{"compound": "rhodochrosite (MnCO3)", "space_group": "R-3c", "system": "neutral F interstitial, 40-atom cell, from the pure elements", "method": "DFT (PBE)", "defect formation energy [eV]": -0.8}